Computed values

P-4m2 AlGaAs2(100) [zincblende (110)] on Fm-3m GeTe(100) by r2SCAN+rVV10 → interfacial work of separation 0.58 J/m², shortest interfacial contact distance 2.54 angstrom, dipole-induced potential shift at the interface 0.30 eV
LaNi$_2$ (110)/BaAu$_2$P$_4$ (001) interface by r2SCAN+rVV10 → shortest interfacial contact distance 2.17 angstrom
Fd-3m Fe3O4(100) on Fm-3m GeTe(100) by r2SCAN+rVV10 with HSE06 band edges (remark: this method failed a lab check: a barrier's change between two metals on one substrate) → barrier height Φ$_{Bn}$ 0.17 eV, barrier height Φ$_{Bp}$ 0.11 eV
NiSb (10$\bar{1}$1)/AuBr (001) interface by r2SCAN+rVV10 with HSE06 band edges (remark: this method failed a lab check: a barrier's change between two metals on one substrate) → barrier height Φ$_{Bn}$ 1.33 eV, barrier height Φ$_{Bp}$ 1.17 eV
P213 PtAl(100) on R-3c Ga2O3(10-11) by r2SCAN+rVV10 → shortest interfacial contact distance 1.80 angstrom, dipole-induced potential shift at the interface -0.49 eV
Pm-3n Nb3Au(110) on F-43m TiPtGe(110) by r2SCAN+rVV10 → shortest interfacial contact distance 2.63 angstrom, dipole-induced potential shift at the interface 0.00 eV
Na (110)–ZrSiO$_4$ (100) (zircon structure) interface by r2SCAN+rVV10 → equilibrium interfacial distance d$_0$ 1.61 angstrom
amorphous Ti0.6Si0.4O2 on 4H-SiC by dielectric-dependent PBE0 (remark: a learned potential made the glass) → theoretical energy gap of the insulator 6.119 eV
SrMg (111)/HfTe$_2$ (0001) interface by r2SCAN+rVV10 → interfacial work of separation 0.95 J/m², shortest interfacial contact distance 2.77 angstrom, CPD -1.67 eV
Pm-3m SmRh(110) on Pnma MoO3(100) by r2SCAN+rVV10 (remark: this method failed a lab check: work of separation) → interfacial work of separation 2.60 J/m²
CrO$_2$ (101)/TlBiTe$_2$ (0001) interface by r2SCAN+rVV10 (remark: this method failed a lab check: work of separation) → interfacial work of separation 0.53 J/m²
Tl (0001)–CaF$_2$ (110) (fluorite structure) interface by r2SCAN+rVV10 → equilibrium interfacial distance d$_0$ 2.95 angstrom